crystal & space group & functional & result \\
\hline
VPd₉Ag₂ & No. 123 & r2SCAN & largest sphere-integrated spin magnetic moment 1.58 Bohr magnetons \\
NiMnO2F2 & P2/c & r2SCAN+U & largest sphere-integrated spin magnetic moment 2.51 Bohr magnetons \\
Mg₁₄CrVO₁₆ & No. 47 & r2SCAN+U & largest sphere-integrated spin magnetic moment 3.14 Bohr magnetons \\
Co₃Ni₂Ir₆ & No. 2 & r2SCAN & largest sphere-integrated spin magnetic moment 2.03 Bohr magnetons \\
Fe2NbGe & Fm-3m & r2SCAN & largest sphere-integrated spin magnetic moment 1.80 Bohr magnetons \\
IrF₅ & No. 15 & r2SCAN+rVV10 & largest sphere-integrated spin magnetic moment 0.83 Bohr magnetons; E(best non-AM order) − E(best AM order) -1.4 meV per magnetic atom \\
Ba₂ScSb₂ & No. 72 & r2SCAN+rVV10 & largest sphere-integrated spin magnetic moment 0.44 Bohr magnetons \\
MnAu₃Zn & No. 11 & r2SCAN & largest sphere-integrated spin magnetic moment 4.18 Bohr magnetons \\
C10H8Cl2MnN2 & Pban & r2SCAN+rVV10 & largest sphere-integrated spin magnetic moment 4.24 Bohr magnetons \\
TiCrRh6 & P4/mmm & r2SCAN & largest sphere-integrated spin magnetic moment 2.72 Bohr magnetons \\
Zr₃Fe & No. 71 & r2SCAN & largest sphere-integrated spin magnetic moment 1.69 Bohr magnetons \\
CsNaRu₂O₈ & No. 12 & r2SCAN & largest sphere-integrated spin magnetic moment 0.36 Bohr magnetons \\
Co₂ZnAl & No. 225 & r2SCAN & largest sphere-integrated spin magnetic moment 0.70 Bohr magnetons \\
BaNi₃(P₂O₇)₂ & No. 14 & r2SCAN+U & largest sphere-integrated spin magnetic moment 1.74 Bohr magnetons; mean spin splitting ⟨ΔEs⟩ of the filled bands (topmost 1 eV) 0.016 eV; mean spin splitting ⟨ΔEs⟩ of the empty bands (lowest 1 eV) 0.002 eV; E(best non-AM order) − E(best AM order) 0.7 meV per magnetic atom \\
Rb₃RhCl₇ & No. 127 & r2SCAN+rVV10 & largest sphere-integrated spin magnetic moment 0.56 Bohr magnetons; E(best non-AM order) − E(best AM order) -11 meV per magnetic atom \\
NaLaCoWO₆ & No. 4 & r2SCAN+U & largest sphere-integrated spin magnetic moment 2.61 Bohr magnetons; E(best non-AM order) − E(best AM order) -3.5 meV per magnetic atom \\
LaMn₄Sn₆ & No. 121 & r2SCAN & largest sphere-integrated spin magnetic moment 3.39 Bohr magnetons; E(best non-AM order) − E(best AM order) -40 meV per magnetic atom \\
Fe3Ir & Pmmn & r2SCAN & largest sphere-integrated spin magnetic moment 2.88 Bohr magnetons \\
Hg₂TcCl₈ & No. 12 & r2SCAN+rVV10 & largest sphere-integrated spin magnetic moment 2.01 Bohr magnetons \\
Tl₂USb₂S₆ & No. 2 & r2SCAN+rVV10 & largest sphere-integrated spin magnetic moment 1.89 Bohr magnetons \\
Li₄PbMnO₆ & No. 5 & r2SCAN+U & largest sphere-integrated spin magnetic moment 2.66 Bohr magnetons \\
CaMgNp₂O₈ & No. 65 & r2SCAN+U & largest sphere-integrated spin magnetic moment 0.95 Bohr magnetons \\
SnWF₅ & No. 15 & r2SCAN+U & largest sphere-integrated spin magnetic moment 1.51 Bohr magnetons; E(best non-AM order) − E(best AM order) -0.6 meV per magnetic atom \\
ZrCoRhAl & F-43m & r2SCAN & largest sphere-integrated spin magnetic moment 1.43 Bohr magnetons \\